DFT results

formula & symmetry & case & theory & near-Fermi-level density of states (DOS, window half-width ≈ 0.2 eV) [states/eV per atom] \\
\hline
Sc$_2$PtAl$_4$Pb$_2$ & I4/mmm & at the lattice parameters of Sc$_2$PtAl$_4$Ge$_2$ & r2SCAN & 0.290 \\